First-principles data

- 4H-silicon carbide (space group P63mc, #186), W_i, 4H polytype, charge +3, spin 1/2, about Cs symmetry: PBEsol on HSE06 geometries sum of C atomic spin populations 0.46 electrons, sum of Si atomic spin populations 0.20 electrons, sum of W atomic spin populations 0.34 electrons